Formula	Space group	Method	Remark	Mixing energy relative to CsSrCl₃ and CsSrBr₃ in the Cm structure [meV/atom]
CsSrBrCl₂	P4mm, no. 99	PET-MAD-S 1.6 (machine-learned potential)	doubtful: the cell and its end members may not have kept one structure	-0.248